Simulation summary

compound  space group  case  method  remark  substitution energy [eV]
lanthanum hafnium oxide (La₂HfO₅)  Cmcm, orthorhombic  point defect Zr_La, 1 of 8 replaced  HSE  -  1.74
mitrofanovite Pt₃Te₄  -  point defect Se_Te (site 1 of 2), 1 of 16 replaced  optB88-vdW  doubtful: it includes the strain energy of another functional's geometry  0.02
Pt2Te3  R-3m  Cd substituting for Pt (next to 3 Pt and 3 Te), 1 in 16  HSE06+D3(BJ)  -  1.51
ordered Cs₁.₅K₀.₅S  P-4m2, tetragonal  point defect Rb_Cs (site 2 of 3), 1 of 12 replaced  GGA-PBEsol  -  0.08
Fe₂CoPd₉ intermetallic  P4/mmm, tetragonal  point defect Au_Pd (site 1 of 4), 1 of 36 replaced  r²SCAN  doubtful  0.08
SrYBS4  P21/m  Zn substituting for B, 1 in 4  HSE  -  1.02
H-type La2Si2O7  P-1  Lu substituting for La (site 1 of 4), 1 in 8  HSE  -  0.79
LaNiAl intermetallic  P2₁/c, monoclinic  point defect Si_Al, 1 of 8 replaced  MS-B86bl  doubtful: it includes the strain energy of another functional's geometry  -0.54